{"formula": "H-terminated Si(100)-(2×1) (one H per dimer atom)", "case": "band of the rock of CH3 bonded to C (mixed with the C-C stretch of CH2 bonded to C and Si; C-C stretch of CH3 bonded to C; the 2nd highest in wavenumber of 3 such; one mode per cell) at the reacting site after the step Si-H* + Si(nPr)Cl3 → Si-Si(nPr)Cl2* + HCl, cell covering 1.2 square nanometres", "xc": "r2SCAN+rVV10", "remark": "the product may have lower forms", "vibrational frequency in the harmonic approximation [cm-1]": 907, "harmonic frequency of the deuterated isotopologue (D replacing H) [cm-1]": 718}
{"formula": "β-Si3N4(0001) surface terminated with 6.0 NH2 and 6.0 NH per nm²", "case": "band of the scissor of NH2 bonded to Si (2 modes per cell) at the reacting site before the step N-H* + SiMe3Cl → N-SiMe2Cl* + CH4, cell covering 1.5 square nanometres", "xc": "r2SCAN+rVV10", "remark": "such values missed their lab check in r2SCAN+rVV10", "ω_harm (intensity-weighted mean) [cm-1]": 1528, "harmonic frequency of the deuterated isotopologue (D replacing H) [cm-1]": 1143}
{"formula": "alpha-quartz SiO2", "sg": "P3221", "case": "B on Si's site next to S on O's site, charge 0, C1 symmetry, local vibrational mode: the 3rd highest of 4, in a phonon gap", "xc": "r2SCAN", "remark": "its lab check passed, but had no case like this", "vibrational frequency in the harmonic approximation [cm-1]": 940, "harmonic LVM frequency for ¹⁰B instead of ¹¹B at the defect B site [cm-1]": 947}
{"formula": "α-Al2O3", "sg": "R-3c", "case": "Y on Al's site next to interstitial H, charge +1, C1 symmetry, local vibrational mode: the highest of 3, mainly a stretch of O-H", "xc": "PBEsol at r2SCAN's lattice", "remark": "rough, as the stretch pulls hard on its neighbours", "vibrational frequency in the harmonic approximation [cm-1]": 2946}